According to DFT (PBE), a neutral As vacancy in Ni2AsSb (P-6m2) (32-atom cell) has a mean outward shift of the defect site's first shell of neighbours of 0.202 Å and a largest shift of a host atom of 0.238 Å.

According to DFT (PBEsol), a neutral Ge-on-Si antisite (Ge(Si)) (site 4 of 5) in ordered Ge0.1Si0.9 (I-4m2) (50 atoms per supercell) has a mean outward shift of the defect site's first shell of neighbours of 0.039 Å and a largest shift of a host atom of 0.040 Å.

According to r2SCAN meta-GGA, a neutral Al vacancy defect (Vac(Al)) (site 4 of 4) in TaNb2Al9 (Immm) (36 atoms per supercell) has a mean outward shift of the defect site's first shell of neighbours of -0.022 Å and a largest shift of a host atom of 0.058 Å.

According to DFT (PBEsol), a neutral N vacancy defect (Vac(N)) in InScNP (R3m) (28 atoms per supercell) has a mean outward shift of the defect site's first shell of neighbours of 0.137 Å and a largest shift of a host atom of 0.553 Å.

At the r2SCAN meta-GGA level, a neutral K vacancy defect (Vac(K)) in perovskite KZnF3 (Pm-3m) (35 atoms per supercell) shows a mean outward shift of the defect site's first shell of neighbours of 0.082 Å and a largest shift of a host atom of 0.091 Å.

According to r2SCAN meta-GGA, a neutral As vacancy defect (Vac(As)) in In4N2PAs (I-42m) (32 atoms per supercell) has a mean outward shift of the defect site's first shell of neighbours of -0.217 Å and a largest shift of a host atom of 0.240 Å.

According to PBE+D3(BJ), a neutral Te-on-S antisite (site 3 of 6) in TaW3S6Te2 (P3m1) (36-atom cell) has a mean outward shift of the defect site's first shell of neighbours of 0.115 Å and a largest shift of a host atom of 0.156 Å.

According to r2SCAN meta-GGA, a neutral N vacancy defect (Vac(N)) (site 3 of 4) in ordered Hf0.25Zr0.5Ti0.25N (Pmm2) (32 atoms per supercell) has a mean outward shift of the defect site's first shell of neighbours of 0.056 Å and a largest shift of a host atom of 0.078 Å.

At the DFT (PBEsol) level, a neutral Al vacancy defect (Vac(Al)) (site 1 of 2) in InAl2N3 (P63mc) (36 atoms per supercell) shows a mean outward shift of the defect site's first shell of neighbours of 0.345 Å and a largest shift of a host atom of 0.389 Å.

According to r2SCAN meta-GGA, a neutral Pb vacancy defect (Vac(Pb)) in Y5Pb3 (P63/mcm) (32 atoms per supercell) has a mean outward shift of the defect site's first shell of neighbours of -0.010 Å and a largest shift of a host atom of 0.111 Å.

At the r2SCAN meta-GGA level, a neutral Ag-on-In antisite in Ag3In (P-3m1) (36-atom cell) shows a mean outward shift of the defect site's first shell of neighbours of -0.030 Å and a largest shift of a host atom of 0.049 Å.

According to r2SCAN meta-GGA, a neutral Mg vacancy defect (Vac(Mg)) in MgHf (R-3m) (32 atoms per supercell) has a mean outward shift of the defect site's first shell of neighbours of -0.032 Å and a largest shift of a host atom of 0.061 Å.

According to DFT (PBEsol), a neutral Mg vacancy in Mg2LaTe3F (P-6m2) (under +1.6% of biaxial strain in the (0001) plane (on the ordered crystal's own axes), 28-atom cell) has a mean outward shift of the defect site's first shell of neighbours of -0.019 Å and a largest shift of a host atom of 0.199 Å.

According to DFT (PBEsol), a neutral F vacancy defect (Vac(F)) in Pb2F2ClBr (P4mm) (24 atoms per supercell) has a mean outward shift of the defect site's first shell of neighbours of -0.028 Å and a largest shift of a host atom of 0.074 Å.

At the DFT (PBEsol) level, a neutral Ga vacancy defect (Vac(Ga)) (site 2 of 2) in Ga2AlSb3 (P3m1) (24 atoms per supercell) shows a mean outward shift of the defect site's first shell of neighbours of -0.332 Å and a largest shift of a host atom of 0.443 Å.

At the r2SCAN meta-GGA level, a neutral Pd vacancy defect (Vac(Pd)) in PtPdSi (I-4m2) (24 atoms per supercell) shows a mean outward shift of the defect site's first shell of neighbours of -0.098 Å and a largest shift of a host atom of 0.099 Å.

At the DFT (PBE) level, a neutral Zn vacancy in wurtzite ZnO (P63mc) (36-atom cell) shows a mean outward shift of the defect site's first shell of neighbours of 0.217 Å and a largest shift of a host atom of 0.280 Å.

At the DFT (PBE) level, a neutral Al vacancy (next to 2 Al, 4 Ni and 4 Ru) in RuNiAl3 (I4mm) (25-atom cell) shows a mean outward shift of the defect site's first shell of neighbours of 0.004 Å and a largest shift of a host atom of 0.479 Å.

At the DFT (PBEsol) level, a neutral Al-on-La antisite (Al(La)) in rhombohedral LaAlO3 (40 atoms per supercell) shows a mean outward shift of the defect site's first shell of neighbours of -0.071 Å and a largest shift of a host atom of 0.456 Å.

At the r2SCAN meta-GGA level, a neutral O vacancy (5-fold site) in LuBa2Cu3O6 (P4/mmm) (48-atom cell) shows a mean outward shift of the defect site's first shell of neighbours of -0.047 Å and a largest shift of a host atom of 0.082 Å.

At the DFT (PBEsol) level, a neutral Ag-on-Bi antisite (Ag(Bi)) in rhombohedral AgBiSe2 (28 atoms per supercell) shows a mean outward shift of the defect site's first shell of neighbours of -0.063 Å and a largest shift of a host atom of 0.091 Å.

According to DFT (PBEsol), a neutral O vacancy defect (Vac(O)) (3-fold site) in ordered K0.5Li0.5TaO3 (R3) (30 atoms per supercell) has a mean outward shift of the defect site's first shell of neighbours of 0.069 Å and a largest shift of a host atom of 0.846 Å.

According to DFT (PBE), a neutral As vacancy defect (Vac(As)) (next to 4 Ga) in Ga5AlAs6 (C222) (24 atoms per supercell) has a mean outward shift of the defect site's first shell of neighbours of -0.098 Å and a largest shift of a host atom of 0.510 Å.

At the PBE+D3(BJ) level, a neutral Se vacancy defect (Vac(Se)) (next to 3 W) in TaW2SnSe3S5 (P3m1) (48 atoms per supercell) shows a mean outward shift of the defect site's first shell of neighbours of -0.038 Å and a largest shift of a host atom of 0.376 Å.

According to DFT (PBE), a neutral Ti-on-Zr antisite (Ti(Zr)) in ordered PbZr0.5Ti0.5O3 (Imm2) (40 atoms per supercell) has a mean outward shift of the defect site's first shell of neighbours of -0.086 Å and a largest shift of a host atom of 0.139 Å.

At the DFT (PBEsol) level, a neutral Sn-on-Ti antisite (Sn(Ti)) in L21 TiCo2Sn (32 atoms per supercell) shows a mean outward shift of the defect site's first shell of neighbours of 0.022 Å and a largest shift of a host atom of 0.054 Å.

At the DFT (PBEsol) level, a neutral O vacancy defect (Vac(O)) (site 5 of 5) in Ba3AlNbO7 (I4mm) (24 atoms per supercell) shows a mean outward shift of the defect site's first shell of neighbours of 0.160 Å and a largest shift of a host atom of 0.160 Å.

According to rev-vdW-DF2, a neutral S vacancy (site 4 of 4) in Mo2S2TeSe (P3m1) (36-atom cell) has a mean outward shift of the defect site's first shell of neighbours of 0.029 Å and a largest shift of a host atom of 0.138 Å.

At the PBE+D3(BJ) level, a neutral W vacancy defect (Vac(W)) (site 1 of 3) in ordered W0.75Mo0.25Se2 (Pmm2) (24 atoms per supercell) shows a mean outward shift of the defect site's first shell of neighbours of -0.036 Å and a largest shift of a host atom of 0.053 Å.

According to rev-vdW-DF2, a neutral Pb vacancy defect (Vac(Pb)) in PbZnS2 (P63mc) (32 atoms per supercell) has a mean outward shift of the defect site's first shell of neighbours of -0.217 Å and a largest shift of a host atom of 0.223 Å.

According to PBE+D3(BJ), a neutral Se vacancy (site 2 of 3) in Ti2SSe3 (P3m1) (24-atom cell) has a mean outward shift of the defect site's first shell of neighbours of 0.115 Å and a largest shift of a host atom of 0.117 Å.

At the DFT (PBEsol) level, a neutral N vacancy defect (Vac(N)) in Hf2CN (R-3m) (28 atoms per supercell) shows a mean outward shift of the defect site's first shell of neighbours of 0.056 Å and a largest shift of a host atom of 0.060 Å.